According to EAM (force field), Mo$_{2}$Co$_{3}$Ag in P$\bar{6}$m2, #187 has a single-crystal elastic constant C44 of 37.16 GPa, a Poisson's ratio (Voigt–Reuss–Hill average) of 0.390, a longitudinal sound velocity v$_{l}$ (polycrystalline) of 4.215 km/s, a transverse wave speed c$_{T}$ in a polycrystalline solid of 1.791 km/s and a Debye temperature (elastic) of 249.4 K.
At the PET-OMAD-S (machine-learned potential) level, famatinite-type In$_{0.75}$Ga$_{0.25}$As shows a single-crystal elastic constant C44 of 35.33 GPa, a Poisson's ratio (Voigt–Reuss–Hill average) of 0.293, an empirically predicted hardness H$_{V}$ of 4.007 GPa, a longitudinal sound velocity v$_{l}$ (polycrystalline) of 4.046 km/s, a transverse wave speed c$_{T}$ in a polycrystalline solid of 2.190 km/s and a Debye temperature (elastic) of 243.2 K.
According to MACE-MPA-0 (machine-learned potential), Hg6S3Se2Te in P3m1 has a single-crystal elastic constant C44 of 11.41 GPa, a Poisson's ratio (Voigt–Reuss–Hill average) of 0.357, a longitudinal sound velocity v$_{l}$ (polycrystalline) of 2.831 km/s, a transverse wave speed c$_{T}$ in a polycrystalline solid of 1.337 km/s and a Debye temperature (elastic) of 144.0 K.
According to PET-OMat-S (machine-learned potential), RbNiSe$_{2}$ in I$\bar{4}$m2, #119 has a single-crystal elastic constant C44 of 19.41 GPa, a Poisson's ratio (Voigt–Reuss–Hill average) of 0.278, a longitudinal sound velocity v$_{l}$ (polycrystalline) of 3.432 km/s, a transverse wave speed c$_{T}$ in a polycrystalline solid of 1.905 km/s and a Debye temperature (elastic) of 213.9 K.
At the PET-OMat-S+D3(BJ) (machine-learned potential) level, ZrHf$_{2}$S$_{2}$Se$_{4}$ in P3m1, #156 shows a single-crystal elastic constant C44 of 16.29 GPa and a Poisson's ratio (Voigt–Reuss–Hill average) of 0.220.
According to MACE-MPA-0 (machine-learned potential), TiCu$_{4}$ZnAl$_{2}$ in P4/mmm, #123 has a single-crystal elastic constant C44 of 87.78 GPa, a Poisson's ratio (Voigt–Reuss–Hill average) of 0.340, a longitudinal sound velocity v$_{l}$ (polycrystalline) of 5.304 km/s, a transverse wave speed c$_{T}$ in a polycrystalline solid of 2.612 km/s and a Debye temperature (elastic) of 366.4 K.
At the PET-MAD-S 1.6 (machine-learned potential) level, SrLaAg$_{2}$As$_{2}$ in P$\bar{3}$m1, #164 shows a single-crystal elastic constant C44 of 30.83 GPa, a Poisson's ratio (Voigt–Reuss–Hill average) of 0.280, a longitudinal sound velocity v$_{l}$ (polycrystalline) of 3.831 km/s, a transverse wave speed c$_{T}$ in a polycrystalline solid of 2.119 km/s and a Debye temperature (elastic) of 242.0 K.
At the GGA-PBEsol level, In3Ga3Al2Sb8 in R3m shows a single-crystal elastic constant C44 of 22.47 GPa, a Poisson's ratio (Voigt–Reuss–Hill average) of 0.280, an empirically predicted hardness H$_{V}$ of 3.725 GPa, a longitudinal sound velocity v$_{l}$ (polycrystalline) of 3.900 km/s, a transverse wave speed c$_{T}$ in a polycrystalline solid of 2.157 km/s and a Debye temperature (elastic) of 227.9 K.